Calculated properties

crystal & method & remark & log10 of the forward rate constant in s⁻¹ (200 °C) & log10 of the forward rate constant in s⁻¹ (300 °C) & log10 of the forward rate constant in s⁻¹ (400 °C) & log10 of the backward rate constant in s⁻¹ (300 °C, per site at unit coverages) & log10 of the reaction probability per collision from the gas (300 °C) \\
\hline
surface reaction H2_ads → 2 H_ads at the Al/Co-terminated (110) surface of CoAl & harmonic transition-state theory on RPBE//rev-vdW-DF2 & it probably has a faster way to split; the saddle is mainly another motion than the bond's breaking & 9.6 & 9.9 & 10.0 & 2.1 & -2.1 \\